Simulation summary

r2SCAN gives Sr2Ru2Ge2C [C2/m, No. 12] a reflectivity at 450 nm of 42 %, a reflectivity at 550 nm of 41 %, a reflectivity at 633 nm of 43 % and a reflectivity at 650 nm of 43 %.

r2SCAN predicts that 4BS (Pb5O4(SO4)) has a 6s orbital population per Pb atom (occupied states) of 1.7, a VBM-referenced center of mass of the occupied Pb 6s partial DOS of -5.62 eV, a 6p orbital population per Pb atom (occupied states) of 1.1, a VBM-referenced center of mass of the occupied Pb 6p partial DOS of -2.37 eV, a 3p orbital population per S atom (occupied states) of 1.2 and a VBM-referenced center of mass of the occupied S 3p partial DOS of -6.63 eV.

r²SCAN+rVV10 predicts that Co2AsTe2 [P63/mmc, No. 194] has a Bader partial charge averaged over Co sites of 0.12 e, a Bader partial charge averaged over As sites of -0.21 e and a Bader partial charge averaged over Te sites of -0.01 e.

r²SCAN+U gives barium nickel ruthenium oxide (Ba3NiRu2O9) [P-3m1, No. 164] an EFG tensor eigenvalue Vzz for Ni of 0.047 ×10²¹ V/m², a Ni quadrupolar asymmetry parameter ηQ of 0.00, a magnitude of the Ni quadrupole coupling constant of 0.185 MHz, a highest-frequency Ni NQR line of 0.092 MHz, an EFG tensor eigenvalue Vzz for Ru of -0.76 ×10²¹ V/m² and a Ru quadrupolar asymmetry parameter ηQ of 0.00.